formula & space group & theory & result \\
\hline
strontium iron titanium oxide (Sr$_3$Fe$_2$TiO$_9$) & P4/mmm & r2SCAN+U & orbital-resolved DOS at E$_F$ for Sr 4d (eV⁻¹ per Sr atom) 0.001; orbital-resolved DOS at E$_F$ for Fe 3d (eV⁻¹ per Fe atom) 0.098; orbital-resolved DOS at E$_F$ for Ti 3d (eV⁻¹ per Ti atom) 0.011; orbital-resolved DOS at E$_F$ for O 2p (eV⁻¹ per O atom) 0.087 \\
BaPt2Ga4 & Immm & r2SCAN meta-GGA & orbital-resolved DOS at E$_F$ for Ba 5d (eV⁻¹ per Ba atom) 0.30; orbital-resolved DOS at E$_F$ for Pt 5d (eV⁻¹ per Pt atom) 0.25; orbital-resolved DOS at E$_F$ for Ga 4s (eV⁻¹ per Ga atom) 0.038; orbital-resolved DOS at E$_F$ for Ga 4p (eV⁻¹ per Ga atom) 0.30 \\
TiHf$_3$Sb$_2$P$_2$ & P3m1 & r2SCAN meta-GGA & orbital-resolved DOS at E$_F$ for Hf 5d (eV⁻¹ per Hf atom) 0.42; orbital-resolved DOS at E$_F$ for Ti 3d (eV⁻¹ per Ti atom) 0.54; orbital-resolved DOS at E$_F$ for Sb 5s (eV⁻¹ per Sb atom) 0.006; orbital-resolved DOS at E$_F$ for Sb 5p (eV⁻¹ per Sb atom) 0.043; orbital-resolved DOS at E$_F$ for P 3p (eV⁻¹ per P atom) 0.023 \\
intermetallic LaRh$_6$In$_5$ & Cmmm & r2SCAN meta-GGA & orbital-resolved DOS at E$_F$ for La 5d (eV⁻¹ per La atom) 0.25; orbital-resolved DOS at E$_F$ for La 4f (eV⁻¹ per La atom) 0.024; orbital-resolved DOS at E$_F$ for Rh 4d (eV⁻¹ per Rh atom) 0.38; orbital-resolved DOS at E$_F$ for In 5s (eV⁻¹ per In atom) 0.028; orbital-resolved DOS at E$_F$ for In 5p (eV⁻¹ per In atom) 0.18 \\
strontium palladium antimonide (Sr$_3$Pd$_2$Sb$_4$) & C2/m & r2SCAN+rVV10 & orbital-resolved DOS at E$_F$ for Sr 4d (eV⁻¹ per Sr atom) 0.22; orbital-resolved DOS at E$_F$ for Pd 4d (eV⁻¹ per Pd atom) 0.29; orbital-resolved DOS at E$_F$ for Sb 5s (eV⁻¹ per Sb atom) 0.018; orbital-resolved DOS at E$_F$ for Sb 5p (eV⁻¹ per Sb atom) 0.42 \\
La6CoIrIn2 & I4/mmm & r2SCAN meta-GGA & orbital-resolved DOS at E$_F$ for La 5d (eV⁻¹ per La atom) 0.81; orbital-resolved DOS at E$_F$ for La 4f (eV⁻¹ per La atom) 0.12; orbital-resolved DOS at E$_F$ for Co 3d (eV⁻¹ per Co atom) 0.22; orbital-resolved DOS at E$_F$ for Ir 5d (eV⁻¹ per Ir atom) 0.22; orbital-resolved DOS at E$_F$ for In 5s (eV⁻¹ per In atom) 0.014; orbital-resolved DOS at E$_F$ for In 5p (eV⁻¹ per In atom) 1.44 \\
magnesium boride (Mg$_2$B) & R3m & r2SCAN meta-GGA & orbital-resolved DOS at E$_F$ for B 2p (eV⁻¹ per B atom) 0.23 \\
intermetallic YVSn & P4/nmm & r2SCAN meta-GGA & orbital-resolved DOS at E$_F$ for Y 4d (eV⁻¹ per Y atom) 0.92; orbital-resolved DOS at E$_F$ for V 3d (eV⁻¹ per V atom) 1.53; orbital-resolved DOS at E$_F$ for Sn 5s (eV⁻¹ per Sn atom) 0.009; orbital-resolved DOS at E$_F$ for Sn 5p (eV⁻¹ per Sn atom) 0.17 \\
Ag2Au6Sn & C2/m & r2SCAN meta-GGA & orbital-resolved DOS at E$_F$ for Ag 4d (eV⁻¹ per Ag atom) 0.044; orbital-resolved DOS at E$_F$ for Au 5d (eV⁻¹ per Au atom) 0.061; orbital-resolved DOS at E$_F$ for Sn 5s (eV⁻¹ per Sn atom) 0.075; orbital-resolved DOS at E$_F$ for Sn 5p (eV⁻¹ per Sn atom) 0.29 \\
Tm2Fe3Si5 & P4/mnc & r2SCAN meta-GGA & orbital-resolved DOS at E$_F$ for Tm 5d (eV⁻¹ per Tm atom) 0.25; orbital-resolved DOS at E$_F$ for Fe 3d (eV⁻¹ per Fe atom) 0.58; orbital-resolved DOS at E$_F$ for Si 3p (eV⁻¹ per Si atom) 0.10 \\
Rh$_2$Cm$_5$O$_{12}$ & C2/m & r2SCAN meta-GGA & orbital-resolved DOS at E$_F$ for Rh 4d (eV⁻¹ per Rh atom) 0.90; curium 6d projected DOS at the Fermi energy per eV per curium atom 0.034; curium 5f projected DOS at the Fermi energy per eV per curium atom 0.37; orbital-resolved DOS at E$_F$ for O 2p (eV⁻¹ per O atom) 0.23 \\
intermetallic CoNi$_3$Pd$_4$ & C2/m & r2SCAN meta-GGA & orbital-resolved DOS at E$_F$ for Co 3d (eV⁻¹ per Co atom) 1.10; orbital-resolved DOS at E$_F$ for Ni 3d (eV⁻¹ per Ni atom) 1.28; orbital-resolved DOS at E$_F$ for Pd 4d (eV⁻¹ per Pd atom) 0.64 \\